r²SCAN+D3(BJ) predicts that AgAuS in P2₁/m, monoclinic has a shortest distance from Ag to its first shell of neighbours of 2.514 Å and a longest distance from Ag to its first shell of neighbours of 2.514 Å.
PBEsol gives silver(II) fluoride in P2₁/c, monoclinic a shortest distance from Ag to its first shell of neighbours of 2.074 Å and a longest distance from Ag to its first shell of neighbours of 2.088 Å.